Computed values

compound, space group, system, functional, remark, result, observed
orthorhombic CoO3Tb, -, -, r²SCAN+rVV10, -, electron density-of-states effective mass 3.51 m0; density of states effective mass of holes mdh 6.00 m0; minimum energy separation to the next conduction band for states near the CBM 0.00 eV; electron effective mass in the lightest direction 1.16 m0; heaviest principal electron mass 12.21 m0; splitting between the spin-up and spin-down conduction band minima 0.00 eV, -
FeP18Sb18Sc35, "P3m1, No. 156", -, PBEsol, -, B0 84 GPa, -
CoGaHNd, "P4/nmm, No. 129", -, r2SCAN, 4f moments left out, magnetic moment 0.00 μB per atom, -
NaO6TaW, "Imma, No. 74", -, r2SCAN, -, shear modulus of elasticity 95 GPa; Young modulus 228 GPa, -
SmCuW2O8, P-1, -, HSE06, 4f levels left out, calculated minimum direct band gap 2.62 eV; calculated electronic band gap Eg with SOC included 2.54 eV, -
Gd2O15W4, "P-1, No. 2", -, r2SCAN, -, D_calc 6.66 g cm⁻³; energy relative to competing phases 13 meV atom⁻¹; crystal binding energy relative to isolated atoms 6.65 eV atom⁻¹, -
Al7GaP8, "F-43m, No. 216", -, HSE06, -, calculated electronic band gap Eg with SOC included 2.25 eV, -
stannite Cu2HgGeTe4, I-42m, neutral Ge vacancy, r²SCAN+rVV10, -, net moment change per monovacancy (ΔM_vac) 0.00 μ_B, -
GeMg2N2, "P42/mbc, No. 135", -, r2SCAN, -, volume per atom 11.8 Å³ per atom, -
CV2, "Pbcn, No. 60", -, r2SCAN, -, D_calc 5.84 g cm⁻³; energy relative to competing phases 9 meV atom⁻¹; crystal binding energy relative to isolated atoms 6.20 eV atom⁻¹; electronic DOS g(EF) 0.46 per eV per atom, "CV2 (Fe2N type, P63/mmc): density 5750 kg/m³"
S3Zr2, "Fddd, No. 70", -, r2SCAN, -, D_calc 4.51 g cm⁻³; energy relative to competing phases -8 meV atom⁻¹; crystal binding energy relative to isolated atoms 5.91 eV atom⁻¹; electronic DOS g(EF) 0.46 per eV per atom, S3Zr2 (cubic): density 4.29 g/cm³ (theoretical density)
Mg3HgS4, P-43m, Na on Hg's site, "the study of a defect (r²SCAN, against HSE06's band edges, with one trapped carrier's self-interaction removed)", -, "defect formation energy E_f (EF at midgap, most favorable chemical potentials) 0.75 eV", -
HfMn3, "P3m1, No. 156", -, r2SCAN, -, formation enthalpy -0.11 eV atom⁻¹, -
Mg4S5Zn, "I-4, No. 82", (120) slab, r2SCAN, -, surface energy γ 0.64 J m-2, -
Bi8Ca8SbSe32Y7, "C2/m, No. 12", -, HSEsol, -, volume per atom 27.9 Å³ per atom, -
Lu6N5, C2/m, -, r2SCAN, -, volume per atom 14.6 Å³ per atom, -